Calculated properties

DFT-r2SCAN predicts that the (101) surface of BaY2Te4 (space group Pnma) has a surface energy per unit area of 0.6 J/m2.
r2SCAN+rVV10 gives triclinic HgNiSe₂ (space group #1) a net magnetic moment μ of 0.0 μB per atom.
When Ag2O3Si (P212121) is measured, the density is 6070 kg/m³ (orthorhombic). DFT-r2SCAN predicts that orthorhombic Ag₂O₃Si (space group #19) has a ρ of 6.01 g/cm3, an energy above the lowest-energy combination of other phases of 13 meV per atom and an E_coh per atom of 4.71 eV atom⁻¹.
DFT-r2SCAN predicts that orthorhombic Be₄NiO₅ (space group #31) has a ρ of 3.96 g/cm3, an energy above the lowest-energy combination of other phases of 29 meV per atom and an E_coh per atom of 5.99 eV atom⁻¹.
DFT-r2SCAN predicts that the (221) facet of cubic Fe₄LiN₄ (space group #215) has a surface energy per unit area of 0.8 J/m2.
DFT-r2SCAN predicts that the (100) facet of tetragonal Fe₆MoTi₂ (space group #141) has a surface energy per unit area of 2.6 J/m2.
DFT-r2SCAN predicts that monoclinic Cr₂GeZn (space group #4) (ISPIN = 1) has a ρ of 7.87 g/cm3, an E_coh per atom of 2.78 eV atom⁻¹ and a DOS at E_F of 0.54 per eV per atom.
DFT-r2SCAN predicts that cubic Fe₂Mn (space group #227) has a ρ of 7.10 g/cm3, an energy above the lowest-energy combination of other phases of 132 meV per atom, an E_coh per atom of 4.05 eV atom⁻¹ and a DOS at E_F of 0.76 per eV per atom.
DFT-HSE06 gives monoclinic CdI₂O₂Sr₂ (space group #14) a calculated min. direct gap of 4.15 eV.
DFT-r2SCAN predicts that monoclinic O₆RaSnW (space group #11) has a volume of 17 Å³ per atom.
DFT-r2SCAN predicts that trigonal Bi₅Si₁₆Sn₁₄ (space group #147) (ISPIN = 1) has a ρ of 5.20 g/cm3 and an E_coh per atom of 3.67 eV atom⁻¹.
DFT-r2SCAN predicts that hexagonal N₄Si₂Zr (space group #169) has a net magnetic moment μ of 0.0 μB per atom.